With r2SCAN+rVV10, we obtain for the orthorhombic NiFe2O4(100) [spinel (110)]/cubic GaAs(110) interface an interfacial work of separation of 1.42 J/m^2, a shortest nearest-neighbor distance across the interface of 1.93 Å and an interfacial dipole shift of 0.23 eV. Calculations on Sb(0001) on YF3(010) (β-YF3 structure) with r2SCAN+rVV10 yield a separation between the metal and substrate slabs of 2.81 Å. Calculations on Ibam Ba2ZnAs2(010) on Pnma SrZnO2(101) with r2SCAN+rVV10 yield an interfacial work of separation of 0.86 J/m^2, a shortest nearest-neighbor distance across the interface of 2.57 Å and an interfacial dipole shift of -0.01 eV. With r2SCAN+rVV10, we obtain for P42/mbc PdSe(100) on R-3m La2GeI2(0001) an interfacial work of separation of 0.27 J/m^2, a shortest nearest-neighbor distance across the interface of 3.00 Å and an interfacial dipole shift of 0.66 eV. With r2SCAN+rVV10, we obtain for the orthorhombic Pd3S(110)/monoclinic CuNbO3(110) interface a shortest nearest-neighbor distance across the interface of 2.07 Å and an interfacial dipole shift of -0.66 eV. With r2SCAN+rVV10 with HSE06 band edges, we obtain for cubic Li2Te(111) with an orthorhombic Ru5Si3(110) overlayer (remark: this method failed a lab check: a barrier's change between two metals on one substrate) a Schottky barrier Φn of 0.87 eV and a Schottky barrier Φp of 2.05 eV. With HSE06+SOC, we obtain for the GaAs/In0.625Al0.1875Ga0.1875P interface (substrate: Al0.75Ga0.25As(001)) a conduction band offset (In0.625Al0.1875Ga0.1875P relative to GaAs) of 0.191 eV, a valence band offset (GaAs relative to In0.625Al0.1875Ga0.1875P) of 0.550 eV, a computed bandgap of GaAs of 1.278 eV and a computed bandgap of In0.625Al0.1875Ga0.1875P of 2.020 eV. With r2SCAN, we obtain for the interface between C49-TiSi2 and Si(001), with Y segregation an interfacial energy σ of 1.13 J/m^2. With r2SCAN with HSE06 band edges, we obtain for the interface between FeGe and GaN(000-1) (remark: this method failed its lab check) a Schottky barrier Φn of 0.12 eV and a Schottky barrier Φp of 3.04 eV. With r2SCAN, we obtain for the interface between Pt2Ga3 and InGaP2(001) an interfacial energy σ of 0.86 J/m^2. Calculations on the 2D heterostructure MoxW1−xTe2 (x = 0.75)/WTeSe with r2SCAN+rVV10 with HSE06 band edges yield a conduction band offset (Mo0.75W0.25Te2 relative to WTeSe) of 0.191 eV. With r2SCAN with hybrid band edges, we obtain for an a-Sc0.9Si0.1O1.55 gate dielectric on Ge (remark: a learned potential made the glass; this method failed its lab check) a conduction-edge offset (barrier for electrons) of 2.88 eV and a valence-edge offset (barrier for holes) of 2.667 eV.